Within r2SCAN molecular dynamics, the recoil ejection of Cl from the surface of clean amorphous HfO2 after replacing O with 2 Cl at 0.8 nm⁻² (single recoil event of 7.342 eV, Cl knocked outward at 0° to the surface normal, starting 0.44 Å below the highest atom, 2 Cl-Hf bonds to the substrate, 1.19 nm² supercell at 0 K) (remark: the fragment may still share charge with the slab where its flight was stopped; a learned potential made the glass) is found to have an outward normal displacement of Cl at t = 8.53 fs of 0.53 Å, an outward normal displacement of Cl at t = 17.82 fs of 1.07 Å, an outward normal displacement of Cl at t = 26.27 fs of 1.51 Å, an outward normal displacement of Cl at t = 37.38 fs of 2.04 Å, an outward normal displacement of Cl at t = 49.59 fs of 2.56 Å and an outward normal displacement of Cl at t = 62.9 fs of 3.08 Å. An O atom (neighbours Ga at 1.79 Å (which has 3 O), Ga at 2.07 Å (5 O), In at 2.13 Å (4 O); 2.61 Å from the defect) at an O vacancy with one H 3.9 Å away (charge 0; as H on metal; the missing O was bonded to 1 In and 2 Ga; the metals nearest to the vacant site are Ga at 1.8 Å, In at 1.8 Å, Ga at 2.3 Å, In at 3.3 Å and Ga at 3.5 Å) in amorphous In-Ga mixed oxide with a molar In-to-Ga ratio of 1:5 was studied in r2SCAN meta-GGA (remark: not checked against measurements; a learned potential made the glass; this form is never the stable one in HSE06), where its ¹⁷O Fermi contact term equals -19.7 MHz, its smallest-magnitude principal value of the ¹⁷O hyperfine tensor equals -6.4 MHz, its ¹⁷O hyperfine principal value (intermediate in magnitude) equals -6.8 MHz and its largest-magnitude principal value of the ¹⁷O hyperfine tensor equals -45.9 MHz. A C atom (bonded to 3 H and N; one of 9 alike) of intact adsorbed Ta(NMe2)5 on bare W(110) surface (θ = 0.88 nm⁻²) was studied in r2SCAN ΔSCF on r2SCAN+rVV10 geometries (remark: its lab check passed, but had no case like this; partly dissociated, with a bond stretched by over 18%; at best metastable, as a reacted form is lower), where its BE(C 1s) relative to the Fermi edge with single-line experimental calibration equals 285.22 eV. Within ωB97M-V/SMD//B3LYP-D4 with 12 explicit outer waters, the formation of the [Sn(C2H4NO2)(OH)4]⁻ anion by H⁺ release from aqueous [Sn(C2H4NO2)(OH)3(H2O)] (ligand, in any protonation state: glycinate) (remark: this method missed its lab check; the method's mean absolute error on like measurements is 1.6 log units) is found to have an acidity constant pK_a at 25 °C of 3.9 and a ΔG°_rxn(25 °C) of 22.5 kJ/mol. Within binary-encounter-Bethe (BEB) theory on G0W0 levels//ωB97X-D3(BJ), gaseous Ir(O)H2 (name: dihydridooxoiridium) (remark: not checked against measurements) is found to have a maximum of the total ionization cross section σ_ion(E) for electron collisions of 8.60 Å² and an electron energy E_max at peak ionization cross section of 78 eV. the gas-phase ligand-exchange TS for TiI4 + In(CH3)3 → Ti(CH3)I3 + In(CH3)2I (S = 0 pathway) was studied in ωB97X-D3(BJ), where its imaginary frequency magnitude equals 77 cm^-1 and its Hirshfeld charge of the first reactant fragment equals 0.17 e. Within harmonic transition-state theory on optB88-vdW//rev-vdW-DF2, HCN(ads) → CN(ads) + H(ads) on the Ir(100) surface (remark: the same calculation in rev-vdW-DF2 missed its lab check on barriers) is found to have a log₁₀ of the forward rate constant kf (s⁻¹) at 200 °C of 6.4, a log₁₀ of the forward rate constant kf (s⁻¹) at 300 °C of 7.6, a log₁₀ of the forward rate constant kf (s⁻¹) at 400 °C of 8.5, a common logarithm of the rate constant of the back reaction in s⁻¹ per site, at 300 °C and unit coverages of 6.5 and a log10 of the reactive uptake coefficient per gas-surface collision at T = 300 °C of 0.0. Within PBEsol on HSE06 geometries, an O vacancy with added N (charge +5; 0.3 Å into the amorphous InGa3Zn2O8 from the interface; nearest its centre are N at 0.0 Å, O at 1.2 Å and O at 1.3 Å) in a stack of amorphous HfO2 film on amorphous InGa3Zn2O8 (remark: atoms' shifts narrowly missed their lab check; one small model of the interface; includes a wider rearrangement of the stack; atoms move off their sites) is found to have a defect-induced ΔEB(O 1s) (initial state, one atom 3.6 Å from the defect center, higher of 2 distinct values there) of 0.52 eV, an initial-state contribution to the defect-induced Zn 2p binding-energy shift of an atom 3.6 Å from the defect's center of 0.80 eV and a defect-induced initial-state O 1s binding-energy shift averaged over 2 atoms 3.7 Å from the defect center of 0.46 eV. Within r2SCAN+rVV10//rev-vdW-DF2, Si3H8 adsorbed on the Si-terminated (011) surface of MnP-type RhSi (axes b < a < c) with 12.6 Si per nm² adsorbed beforehand (slab area 1.58 × 10⁻¹⁴ cm² per cell) (remark: the same calculation in rev-vdW-DF2 missed its lab check on clean surfaces; the search may have missed a lower arrangement of the layer) is found to have an adsorption energy E_ads (negative = bound) of -0.55 eV. the reaction Ru(cymene)(tmm)* + O* → Ru(cyclo[C(C(CH3)2)CHCHC(CH3)CHCH])(tmm)* + OH* on Ru(0001) precovered with 5.0 O per nm² (1.59 nm² cell, cymene: p-cymene, tmm: trimethylenemethane) was studied in RPBE//rev-vdW-DF2, where its activation energy Ea (reference: reactants adsorbed separately) equals 0.16 eV. InGaZnO4 (R3m) with I on 6.25% of the O sites (3.1×10²¹ cm⁻³) (crystal with Ga and Zn in separate layers, periodic array of neutral dopants, site beside 1 Ga and 3 Zn, at the undoped r2SCAN lattice, no spin-orbit coupling) was studied in LAK on r2SCAN geometries (remark: not checked against measurements; the structure may be peculiar to so small a cell; its carriers are neither clearly free nor bound; the conduction band edge is ill-defined), where its energy shift on doping of the lowest component of the split conduction band minimum equals -0.231 eV, its spectral weight of the lowest CBM-derived level equals 78 %, its doping-induced shift of the second-lowest level of the split conduction band edge equals 2.184 eV and its fraction of conduction-band-edge spectral weight in the second lowest of the split levels equals 10 %. Within r2SCAN meta-GGA, the complex formed by a F-for-O substitution and an Al-for-La substitution in hexagonal lanthanum oxide (charge +1, at a 6-fold site of O, Cs symmetry, local vibrational mode: the 4th highest of 4, mainly a stretch of O-Al) is found to have a fraction of the mode's kinetic energy localized on the defect's Al atom of 0.31, a normalized kinetic energy distribution (KED) weight in the mode for a neighboring O atom 1.81 Å away from the defect's Al of 0.19, a proportion of the vibrational mode's kinetic energy carried by an O neighbour 1.80 Å away from the Al of the defect (greatest share of 3 such neighbours) of 0.13, a mode kinetic energy fraction on O at 1.80 Å from the defect Al atom (2nd highest value among 3 such neighbors) of 0.10, a fractional contribution to the mode's kinetic energy from the 3rd largest contributor of 3 oxygen atoms 1.80 Å from the defect's aluminum of 0.10 and an inclination to the c axis of the motion of the aluminum atom in the defect of 2 °. Ge on Si's site near the interface of HfO2/SiO2 on Si(001) (1.2 Å into the amorphous SiO2 from interface 2, the first interface of SiO2 with HfO2, at a site bonded to 4 O, Fermi level at the VBM of Si, against Ge and Si) was studied in HISS (remark: one site in one model; includes a wider rearrangement of the stack; not checked against measurements), where its formation energy (q = -1) equals 5.69 eV and its formation energy (q = -2) equals 5.88 eV. the homogeneous gas-phase protolytic reaction between MoH2Cl2 and H2 producing MoH3Cl and HCl was studied in ωB97X-D3(BJ), where its reaction entropy ΔSr (298 K, 1 bar) equals 16.1 J/(mol K) and its zero-point vibrational energy contribution to the heat of reaction equals 4.6 kJ/mol. Within rev-vdW-DF2, the band of the antisymmetric Si-O stretch of O bonded to two Si (one mode per cell) at the reacting site after the step O-H* + SiMe3(NEt2) → O-SiMe2(NEt2)* + CH4 on amorphous SiO2 with 4.1 OH per nm² (1.5 nm² cell) (remark: one small patch, and a learned potential made the glass; the product may have lower forms) is found to have a mean bond length ⟨r⟩ of the stretching bonds of 1.628 Å. Within DD-PBE0 on HSE06 geometries, Al on Si's site next to Se on Si's site in diamond cubic Si (Fd-3m) (charge 0, spin 1/2, about C3v symmetry, nucleus: Si with 4 Si at 2.35 to 2.36 Å, 5.81 Å from the atom with the most spin, mean of 6 alike) (remark: probably depends on the cell's size) is found to have a spin density integrated over the atom's Voronoi cell of 0.008 electrons.